## RbBaOF (space group P4/mmm)
the Bethe-Salpeter equation (on r²SCAN's bands) results
BSE binding energy of the lowest singlet exciton: 0.727 eV
E(first non-dark singlet) − E(S_1): 14 meV
E(S_1) − E(T_1): 69.6 meV

## LiAlSnSe4 (space group I-4)
HSE06 results
theoretical lowest direct bandgap: 2.53 eV
theoretical band gap in the presence of spin-orbit coupling: 2.44 eV